1. Ca₅Ga₆O₁₄ (No. 36), (110)-oriented surface, slab: large: r2SCAN adsorption energy of OH by the try's functional 0.96 eV